DFT results

NH2/H-terminated AlN(10-10), with one NH2 per surface Al and one H per surface N, reaction N-H* + TiCl4 → N-TiCl3* + HCl (first ligand exchange), A = 0.93 nm² per surface cell by ωB97M-V//r2SCAN+rVV10 (remark: not checked against measurements; other bonds change too) → reaction energy ΔE, separated reactants → separated products -0.83 eV, ΔE_rxn from the separated reactants to the adsorbed products, prior to desorption -2.32 eV, energy cost of desorbing the gaseous product from the surface 1.48 eV
(2×1)-reconstructed Si0.5Ge0.5(100) surface with each dimer atom terminated by one hydrogen atom, etch step (*Si)Si(OH)3 + H2O(g) + H2O(g) → *SiH + H2O(g) + Si(OH)4(g) (H2O breaking the last Si-Si back bond, with a second H2O as the proton's relay; once the site has reacted with 2 H2O), cleaving the 2.36 Å bond of the Si initially bound to O (1.63, 1.64, 1.65 Å) and a second Si (2.36 Å), 1.22 nm² slab cell by RPBE//r2SCAN+rVV10 (remark: not checked against measurements; may include the relief of strain in an etched pit; one random arrangement of the alloy) → overall reaction energy (isolated reactants to isolated products) -1.70 eV, ΔE (separated reactants → adsorbed products) -1.44 eV, combined desorption energy of the two volatile products -0.26 eV
bond-breaking step that turns adsorbed SiCl3CH3 into adsorbed SiCl2CH3 plus chlorine adatom on Ni/Si-terminated NiSi(111) by optB88-vdW//rev-vdW-DF2 (remark: not checked against measurements) → reaction energy with each species adsorbed separately -1.36 eV
model SiOCH: methylated a-SiO2, 2.8 Si-CH3 nm⁻², 1.4 OH nm⁻², reaction O-H* + BuCCH → O-(BuCCH·H)* (BuCCH = 1-hexyne), A = 1.45 nm² per cell by rev-vdW-DF2//r2SCAN+rVV10 (remark: not checked against measurements; one patch of a glass that a learned potential made; the slab may have a lower form) → reaction energy with the products still adsorbed, referenced to the separated reactants -1.72 eV